Compound	Theory	Remark	Electronic reaction energy [eV]	Reaction free energy with each gas at 1 bar (200 °C) [eV]	Reaction free energy with each gas at 1 bar (300 °C) [eV]	Reaction free energy with each gas at 1 bar (400 °C) [eV]
reaction MoHCp(CO)3(g) + 10 N2O(g) → Mo(s) + 5 CO2(g) + 3 CO(g) + 3 H2(g) + 10 N2(g)	r²SCAN+rVV10//rev-vdW-DF2	this method missed its lab check, putting depositions too far uphill	-21.04	-28.79	-30.19	-31.60